{"compound": "gamma-yttrium pyrosilicate", "space_group": "P2₁/c, No. 14", "system": "(010) surface, film 10.8 angstroms in thickness", "method": "PET-OMat-S+D3(BJ) (machine-learned potential)", "E_surf [J m-2]": 1.21}
{"compound": "HfS3", "space_group": "P21/m", "system": "sheet, 2 layers", "method": "HSE06@PBE", "IP [eV]": 6.45}